Calculated properties

Formula	System	Theory	Remark	Result
Re3 cluster on Ir(111)	most stable three-dimensional or standing geometry	r2SCAN+rVV10	-	shortest Re-Re distance in the cluster 2.33 Å; minimum distance to surface Ir atoms 2.40 Å; cluster net charge from Bader analysis 0.92 e; Hirshfeld-partitioned net spin moment on the supported cluster 0.7 μB; E_adh, frozen free-cluster reference (positive = bound) 10.43 eV
N on Si's site near the interface of SiO2 on Si(001)	1.5 Å into the Si from interface 2, at a site bonded to 2 O + 2 Si	HSE	one site in one model; shallow levels aren't counted; a nearby site is lower; a lower state of another sort isn't counted; includes a wider rearrangement of the stack; its rebonding leaves an atom further out short of a bond	thermodynamically stable charge state with the Fermi level at the Si valence band maximum 0.00 e; thermodynamically stable charge state for EF at the Si CBM -1 e
gaseous PEt2	name: diethylphosphorus	binary-encounter-Bethe (BEB) theory on G0W0 levels//ωB97X-D3(BJ)	not checked against measurements	electron kinetic energy at the ionisation cross-section peak (E_peak) 67 eV
quartz-type GeO2	Al_Ge–F_O, charge -1, spin 1/2, about C1 symmetry, nucleus: O with 2 Ge at 1.73 to 1.76 Å, 3.29 Å from the atom with the most spin	HSE	this charge is never the stable one	¹⁷O HFC principal value Aii (lowest in magnitude) -11.5 MHz; oxygen-17 hyperfine interaction tensor eigenvalue with the middle absolute value -11.6 MHz; largest-magnitude principal value of the ¹⁷O hyperfine tensor -14.0 MHz; core spin-polarisation contribution to A_iso(¹⁷O) 0.24 MHz
Pmc21 MgZnO2 doped with 1.3×10^21 cm^-3 Sb on Mg sites (6.25% substitution)	long-range-ordered alloy, q = 0 dopant with periodic images, r2SCAN lattice of the undoped host, site point group m, no SOC	TASK on r2SCAN geometries	not checked against measurements; another form is close in energy, and other methods may prefer it	theoretical mean energy of the lowest dopant-induced gap band relative to the valence-band maximum 0.11 eV; theoretical lower band edge of the lowest impurity band inside the band gap above the valence-band top 0.07 eV; theoretical maximum energy of the lowest defect band in the gap above the valence band edge 0.15 eV; occupancy of the lowest in-gap impurity band 100 %; localization on Sb of the lowest impurity band in the gap 0.0 %; share on Sb's neighbours of the lowest impurity band in the gap 20 %
short-circuited RuAl(110)/Hf0.5Zr0.5O2(001)/RuAl(110) capacitor with a ferroelectric Pca2_1 film	8 cation planes thick, ordered alloy, CsCl-type RuAl strained to fit the film, abrupt single-domain model, polarization counted from cubic fluorite, with 1/2 O removed for each outermost cation at its top interface, polarized toward the top interface	r2SCAN+rVV10	not checked against measurements; includes any change in the interface's reconstruction	O extraction energy from the stoichiometric interface (μO from O2 at 0 K, no correction applied) 4.14 eV per O removed
amorphous gallium zinc oxide with an atomic Ga:Zn ratio of 2:1	Zn atom (bonded to 5 O; to 4 O without the defect; 2.58 Å from the defect) at interstitial H (charge +1; as a hydroxyl; nearest metals Ga at 2.3 Å, Zn at 2.6 Å, Zn at 2.6 Å, Ga at 3.1 Å and Zn at 3.1 Å)	r²SCAN	such values missed their lab check; a learned potential made the glass	⁶⁷Zn quadrupolar coupling constant C_Q 19.8 MHz; EFG asymmetry parameter η 0.57
H at an interstitial site near the interface between the MoS2 monolayer and its amorphous Al2O3 overlayer	d = 0.4 Å from interface 1 into a-Al2O3, bonding: 1 O (q = +1), 1 S (q = -1)	r2SCAN+rVV10	one site in one model; shallow levels aren't counted	equilibrium defect charge for any Fermi-level position within the band gap of monolayer MoS2 1 e
the aqueous cleavage of the Ge-O bond of Ge(OH)2F-OSiH3 (a cluster model of SiGe's oxide) by H3PO4	3 further explicit waters, etchant at 1 mol/L, an alternative to the lowest path found, associative path	LC-ωPBE-D3(BJ)/SMD//B3LYP-D4	this method missed its lab check	ΔG‡(25 °C, largest rise from reactants or any earlier minimum) 58.1 kJ/mol
Cu-for-Co substitution at the B20 CoSi(001)‖TaN(0001) (WC type, Ta-terminated) coincidence interface	A = 1.54 nm² per solute, coincidence lattice of 8:21 surface meshes, azimuthal rotation 0°, TaN strained by -0.5% and -1.5%	RPBE	not checked against measurements; an idealized interface, with no sites tried inside the TaN; the interface was relaxed in a higher electronic state	impurity segregation energy at the most favourable site with respect to a substitutional lattice site in bulk CoSi (negative = exothermic) -0.58 eV
amorphous indium zinc oxide with an atomic In:Zn ratio of 1:2	H atom (neighbours In at 1.90 Å (which has 5 O), In at 1.94 Å (5 O); nearest O at 2.50 and 2.58 Å) at an O vacancy holding one H (charge +1; as H on metal; the missing O was bonded to 2 In and 2 Zn; nearest metals Zn at 1.9 Å, In at 2.0 Å, Zn at 2.3 Å, In at 2.4 Å and Zn at 3.3 Å)	HSE06 on r2SCAN geometries	such values missed their lab check, which had only other elements; a learned potential made the glass	²H quadrupole coupling constant C_Q 0.066 MHz; EFG asymmetry parameter η 0.09
amorphous In2O3	O atom (neighbours In at 2.20 Å (which has 4 O), In at 2.23 Å (6 O), In at 2.32 Å (5 O), In at 2.42 Å (5 O); 2.43 Å from the defect) at an O vacancy holding one H (charge +1; as H on metal; the missing O was bonded to 3 In; nearest metals In at 2.1 Å, In at 2.2 Å, In at 2.3 Å, In at 3.1 Å and In at 3.2 Å)	LAK ΔSCF on r2SCAN geometries	not checked against measurements; a learned potential made the glass; without the cell's charged background, about 0.2 eV higher per unit of positive charge	oxygen 1s core-level binding energy minus its mean value in the film without defects -0.35 eV
HBr on clean tetragonal SrTiO3(001) with an outermost SrO layer	associative (non-dissociative) adsorption at 0.83 nm⁻²	RPBE-D3//r2SCAN+rVV10	not checked against measurements; the real surface's reconstruction is left out; at best metastable, as a reacted form is lower in r2SCAN+rVV10	binding energy to the surface (negative if bound) -0.38 eV
diamond cubic Si	S_Si–N_i, charge 0, spin 1/2, about Cs symmetry, nucleus: Si with 1 S at 2.34 Å and 3 Si at 2.34 to 2.36 Å, with the most spin, mean of 2 alike	HSE	the cell is far too small for this state; the isotropic part lacks core polarization	isotropic hyperfine interaction with the ²⁹Si nucleus -42.2 MHz; axial component b of the ²⁹Si hyperfine tensor (A∥ = a + 2b) -8.05 MHz
pristine monoclinic HfO2(001)	N atom (in C6H16NSi; bonded to 2 C and Si) of reacted SiH3(NiPr2) (split into C6H16NSi (on Hf and O) and H (on Hf)), adsorbed at an areal density of 0.95/nm²	HSE06 ΔSCF on r2SCAN+rVV10 geometries	its lab check passed, but had no case like this; the surface is metastable, as it has a lower form; other products may be lower	EB(N 1s) (adsorbate-free surface E_vac = 0, calibrated to one experimental line) 403.86 eV
bare Mo(110)	band of the symmetric C-H stretch of CH3 bonded to Si (one mode per cell) at the reacting site before the step Cl* + SiMe3* → SiMe3Cl (earlier: SiMe3Cl dissociates at its bond to Cl), 1.1 nm² cell	GGA-PBEsol	such values missed their lab check in r2SCAN+rVV10	harmonic frequency 2933 cm^-1